We ran r2SCAN+rVV10 on TiTaSTe3 [No. 156] and found that its average volume per atom is 25.5 Å³/atom.